At the r2SCAN+rVV10 level, La₂InSb (Cmcm) shows an atomic volume of 34 Å³/atom.